First-principles data

* HgMo2Te4 [R-3m], neutral Te monovacancy (V(Te)), under tellurium-rich conditions: r2SCAN+rVV10 E_f 2.84 eV
* HgRaTe2 [I4/mcm], neutral Hg monovacancy (V(Hg)), under mercury-rich conditions: r2SCAN+rVV10 E_f 1.96 eV
* Be2Li6O5 [P-1], neutral Be monovacancy (V(Be)), under beryllium-rich conditions: r2SCAN meta-GGA E_f 7.47 eV
* ScVO3 [Pnma], neutral Sc vacancy, Sc-rich: r2SCAN meta-GGA E_f 5.66 eV
* As2O5Ti [Pbcn], neutral O monovacancy (V(O)), under oxygen-rich conditions: HSE06 hybrid DFT E_f 3.06 eV
* Fe2MgO3 [C2/c], neutral Fe monovacancy (V(Fe)), under iron-rich conditions: r2SCAN+U E_f 0.65 eV
* Bi3Pt2 [R-3], neutral Pt monovacancy (V(Pt)), under platinum-rich conditions: r2SCAN meta-GGA E_f 0.46 eV
* AuInY2 [Fm-3m], neutral In monovacancy (V(In)), under indium-rich conditions: r2SCAN meta-GGA E_f 1.65 eV
* K2BiPaO6 [Pm-3m], neutral O vacancy, O-rich: r2SCAN meta-GGA E_f 0.58 eV
* Cu3MnS4 [P-43m], neutral Cu monovacancy (V(Cu)), under copper-rich conditions: r2SCAN meta-GGA E_f 1.18 eV
* Mg4O16TeW3 [C2], neutral O monovacancy (V(O)), under oxygen-rich conditions: HSE06 hybrid DFT E_f 1.22 eV
* gadolinium hydride oxide [Pnma], neutral Gd monovacancy (V(Gd)), under gadolinium-rich conditions: r2SCAN meta-GGA E_f 7.25 eV